Simulation summary

| compound | symmetry | case | functional | remark | result |
|---|---|---|---|---|---|
| HfSn2Te6 | P-3m1 | +1% isotropic strain within the (0001) plane | r2SCAN+D3(BJ) | - | density of states within about 0.2 eV of the Fermi energy 0.256 states/eV per atom; strain energy per atom 1.634 meV atom⁻¹; mean in-plane stress σ_∥ (positive = tensile) 0.767 GPa |
| KAu2PSe4 | I222 | - | r²SCAN | - | lowest Γ-point phonon frequency excluding acoustic modes (imaginary reported as negative) 19.63 1/cm |
| Al3P2As | I-4m2 | - | SCAN | doubtful: it includes the strain energy of another functional's geometry | ΔH_f -0.71 eV per atom |
| Sb4Al4P3As5 | Cm | - | MACE-MPA-0 (machine-learned potential) | without LO-TO splitting | ω_max(Γ) 406 1/cm |
| BaZnOTe | P3m1 | - | r2SCAN+rVV10 | - | theoretical direct gap E_g,dir 2.446 eV |
| GaAl2BN4 | I-42m | - | PBEsol | - | elastic stiffness constant C13 171.3 GPa; elastic stiffness constant C33 347.1 GPa; elastic stiffness constant C44 202.8 GPa; isotropic Poisson ratio (VRH) 0.237; Vickers hardness (empirical model) 22.23 GPa; polycrystalline longitudinal elastic wave velocity v_l 10.05 km/s |
| La3HfSc2Ga6 | Cmmm | - | r²SCAN | doubtful: the cell and its end members may not have kept one structure | ΔH_mix relative to LaScGa2 (P4/mmm) and LaHfGa2 (P4/mmm) -1.360 meV atom⁻¹ |
| Ba2SeH2 | P-3m1 | - | MACE-MPA-0 (machine-learned potential) | without LO-TO splitting | ω_max(Γ) 752 1/cm |
| ZnC4H4Se2S2 | C2 | - | r2SCAN+D3(BJ) | - | average high-frequency dielectric constant 3.788; direction-averaged n(0) 1.946 |
| Ba3LaO4 | C2/m | - | SevenNet-0 (machine-learned potential) | - | ΔH_f -2.68 eV per atom |
| Pd7Tl | I4/mmm | - | GFN1-xTB (tight binding) | - | elastic stiffness constant C44 30.02 GPa; isotropic Poisson ratio (VRH) 0.412; polycrystalline longitudinal elastic wave velocity v_l 3.528 km/s; polycrystalline shear wave velocity 1.367 km/s; θ_D^el 180.9 K |
| GaAl6Sb7 | R3m | - | r²SCAN | - | hole conductivity effective mass (directional harmonic mean) 0.178 m₀ |
| ordered Cd0.6Zn0.4Se0.2Te0.8 | R3m | - | HSE06 | - | theoretical direct gap E_g,dir 1.357 eV |
| Ga4Sb3P | P-43m | -3% uniaxial strain along [111] | CHGNet 0.3.0 (machine-learned potential) | - | lowest Γ-point phonon frequency excluding acoustic modes (imaginary reported as negative) 46.99 1/cm |
| B2NP | Pmc2_1 | - | GFN1-xTB (tight binding) | - | volume 8.8 Å³/atom |
| SnGeSi | P3m1 | - | SevenNet-l3i5 (machine-learned potential) | without LO-TO splitting | ω_max(Γ) 399 1/cm |
| MgZn4Se3Te2 | R3m | - | PBEsol+D3 | - | average electron effective mass 0.10 m₀ |
| KGeSb | P6_3mc | - | PBEsol+D3 | - | volume 30.5 Å³/atom |
| chalcopyrite magnesium silicon arsenide | - | -2% isotropic strain within the (110) plane | LDA | - | strain energy per atom 5.656 meV atom⁻¹; mean in-plane stress σ_∥ (positive = tensile) -1.904 GPa |
| NbMoSi2C4 | P3m1 | 4 GPa | PET-OMAD-S (machine-learned potential) | - | volume 11.6 Å³/atom |
| CdCoNiPb | F-43m | - | SevenNet-0 (machine-learned potential) | - | ΔH_f 0.29 eV per atom |
| SrZnS2O8 | P-3m1 | - | PBEsol+D3(BJ) | doubtful: it includes the strain energy of another functional's geometry | ΔH_f -1.92 eV per atom |
| KRbNaInF6 | F-43m | - | PBEsol | without LO-TO splitting | ω_max(Γ) 512 1/cm |
| CsRb2TlCl4 | P2/m | - | HSE06 | - | compression modulus 15 GPa |